Computed values

| Crystal | Space group | Case | Theory | Remark | Result |
|---|---|---|---|---|---|
| ceria (CeO2) | - | N interstitial defect | r²SCAN | - | Bader charge on N for defect charge state q = +3 0.40 e; Bader charge on N for defect charge state q = +2 0.16 e; Bader charge on N for defect charge state q = +1 -0.08 e; Bader charge on N for defect charge state q = -1 -0.75 e; Bader charge on N for defect charge state q = -3 -1.07 e |
| rhombohedral YOF | R-3m | N on F's site | r²SCAN | - | Bader charge on N for defect charge state q = +4 0.41 e; Bader charge on N for defect charge state q = +3 0.08 e; Bader charge on N for defect charge state q = +2 -0.15 e; Bader charge on N for defect charge state q = +1 -0.55 e; Bader charge on N for defect charge state q = -1 -1.40 e; Bader charge on N for defect charge state q = -2 -1.85 e |
| monoclinic HfO2 | P21/c | interstitial N | r²SCAN | - | Bader charge on N for defect charge state q = +3 0.48 e; Bader charge on N for defect charge state q = +2 0.19 e; Bader charge on N for defect charge state q = +1 -0.19 e; Bader charge on N for defect charge state q = 0 -0.56 e; Bader charge on N for defect charge state q = -1 -0.95 e |
| YAG (Al5Y3O12) | - | N-for-O substitution | r²SCAN | - | Bader charge on N for defect charge state q = +5 0.50 e; Bader charge on N for defect charge state q = +4 0.18 e; Bader charge on N for defect charge state q = +1 -1.08 e; Bader charge on N for defect charge state q = 0 -1.63 e; Bader charge on N for defect charge state q = -1 -2.20 e |
| diamond cubic Si | Fd-3m | N on Si's site | r²SCAN | may be far off, from a poor partition | Bader charge on N for defect charge state q = 0 -2.21 e; Bader charge on N for defect charge state q = -1 -2.25 e |
| zinc-blende ZnSe | - | N-for-Se substitution | r²SCAN | - | Bader charge on N for defect charge state q = -1 -1.47 e |
| interstitial N in a stack of orthorhombic Hf0.5Zr0.5O2 between W(001) electrodes with 6.0 more O per nm² | - | outer atomic plane of the electrode at interface 1, 7.5·10¹³ per square centimeter | LAK | one site in one model | QTAIM atomic charge of N -1.59 e |
| mixed-dimer (2×4) reconstruction of clean InP(001) | - | neutral N atom on P's site, A = 2.77 nm² per surface cell | r2SCAN+rVV10 | includes a rearrangement of the surface | Bader charge of the N atom (in the top atomic layer) -1.42 e |
| β-MoSi2 | - | N-for-Si substitution | r²SCAN | may be far off, from a poor partition | Bader charge on N for defect charge state q = -1 -1.72 e; Bader charge on N for defect charge state q = -5 -2.28 e |
| cubic BAs | - | N interstitial defect | r²SCAN | - | Bader charge on N for defect charge state q = +1 -1.90 e; Bader charge on N for defect charge state q = 0 -2.08 e; Bader charge on N for defect charge state q = -1 -1.80 e |
| α-SnO | P4/nmm | N interstitial defect | r2SCAN+rVV10 | - | Bader charge on N for defect charge state q = -1 -1.58 e |
| cubic GaSb | - | N interstitial defect | r2SCAN+rVV10 | - | Bader charge on N for defect charge state q = -1 -1.48 e |
| bromellite (BeO) | - | N-for-O substitution | r²SCAN | - | Bader charge on N for defect charge state q = +4 0.06 e; Bader charge on N for defect charge state q = +3 -0.21 e; Bader charge on N for defect charge state q = +2 -0.76 e; Bader charge on N for defect charge state q = +1 -1.13 e; Bader charge on N for defect charge state q = 0 -1.81 e; Bader charge on N for defect charge state q = -1 -2.50 e |
| α-Al2O3 | R-3c | N-for-O substitution | r²SCAN | this charge state isn't settled | Bader charge on N for defect charge state q = +5 0.54 e; Bader charge on N for defect charge state q = +4 0.14 e; Bader charge on N for defect charge state q = +1 -1.18 e; Bader charge on N for defect charge state q = 0 -1.77 e; Bader charge on N for defect charge state q = -1 -2.44 e |
| ferroelectric NbLiO3 | - | N interstitial defect | r²SCAN | this charge state isn't settled | Bader charge on N for defect charge state q = +5 0.91 e; Bader charge on N for defect charge state q = +2 0.21 e; Bader charge on N for defect charge state q = 0 -0.46 e; Bader charge on N for defect charge state q = -1 -0.73 e; Bader charge on N for defect charge state q = -3 -1.52 e |
| zinc-blende GaAs | F-43m | N interstitial defect | r²SCAN | - | Bader charge on N for defect charge state q = +1 -1.52 e; Bader charge on N for defect charge state q = -1 -1.54 e |